compound; symmetry; theory; heat of formation [eV per atom]
Hf2VC; P63/mmc; HSE06; -0.39